{"compound": "Zr2Hf2C3N", "space_group": "R-3m", "method": "TPSS", "near-Fermi-level density of states (DOS, window half-width ≈ 0.2 eV) [states/eV per atom]": 0.145}
{"compound": "HfZr2GeO8", "space_group": "Cmmm", "method": "MACE-MPA-0 (machine-learned potential)", "ΔHf [eV per atom]": -3.06}